First-principles data

## gaseous AlCl2(OiPr)
PBE0-D3(BJ) results
shortest Al-Cl distance (centre to ligand): 2.073 Å
longest Al-Cl distance (centre to ligand): 2.083 Å
Al-O distance (centre to ligand): 1.663 Å
intrinsic atomic orbital charge on the central Al: 1.18 e
Bader charge on the central Al: 2.45 e

## gaseous AlCl3(thf), thf: tetrahydrofuran
PBE0-D3(BJ) results
shortest Al-Cl distance (centre to ligand): 2.106 Å
longest Al-Cl distance (centre to ligand): 2.120 Å
Al-O distance (centre to ligand): 1.886 Å
intrinsic atomic orbital charge on the central Al: 1.00 e
Bader charge on the central Al: 2.46 e

## gaseous AlCl3(PH3)⁺, doublet, in loosely held pieces, cation of: trichloro(phosphine)aluminium
ωB97X-D3(BJ) results
remark: DFT may falsely share the charge between the ion's pieces
shortest Al-Cl distance: 2.027 Å
Al-P distance: 3.611 Å